Simulation summary

Task: estimate the DFT (PBEsol) result for the (010) facet of MgIn₂Sb [Cm, #8] (8.2 Å thick).
Answer: work function Φ 3.97 eV

Task: estimate the DFT (PBE) result for the (100) surface of IrNiGeSi [Pmn21] (3.5 Å film).
Answer: work function Φ 4.67 eV

Q: What does DFT (LDA) give for Sb substituting for Te in a sheet of MoSTe (1 in 12) (remark: doubtful)?
A: The work function Φ is 5.78 eV.

Q: What does DFT (PBEsol) give for the (110) facet of full-Heusler MnNi₂Sb (4.2 Å thick)?
A: The work function Φ is 4.44 eV.

Task: estimate the vdW-DF-cx result for the (001) facet of rocksalt ScP (10.5 Å thick).
Answer: work function Φ 4.35 eV

Q: What does DFT (PBEsol) give for the (11-20) surface of HfZrN2 [P-6m2] (9.5 Å film)?
A: The work function Φ is 3.78 eV.

Q: What does DFT (PBEsol) give for the (112̄0) facet of InGaAl₂Sb₄ [R3m, #160] (6.6 Å thick) (remark: doubtful)?
A: The work function Φ is 4.78 eV.

Task: estimate the PW91 result for the (010) surface of FeCoNi [Imm2] (8.7 Å film).
Answer: work function Φ 4.44 eV

Q: What does DFT (r2SCAN) give for the (100) surface of AgNiIn [I4mm] (7.9 Å film)?
A: The work function Φ is 4.22 eV.

Q: What does DFT (PBEsol) give for the (110) facet of TiRhCoAl [P4mm, #99] (6.4 Å thick)?
A: The work function Φ is 4.70 eV.

Task: estimate the DFT (PBE) result for the (100) surface of Co2NiSi6 [Immm] (5.7 Å film).
Answer: work function Φ 4.87 eV

Q: What does DFT (PBE) give for a (111) film of Mo (about 10 Å thick, with Ag for the outermost Mo)?
A: The work function Φ is 4.12 eV.

Q: What does MS2 give for a thin (111)-oriented layer of TiH₂ (film thickness ~10 Å)?
A: The work function Φ is 3.99 eV.

Task: estimate the DFT (PBEsol) result for the (110) facet of L10 FePt (9.5 Å thick).
Answer: work function Φ 4.99 eV

Q: What does DFT (LDA) give for a nanosheet of HfZrVSe₆?
A: The work function Φ is 5.79 eV.

Task: estimate the DFT (PBE) result for the (100) facet of Li₃In [I4/mmm, #139] (8.4 Å thick).
Answer: work function Φ 3.42 eV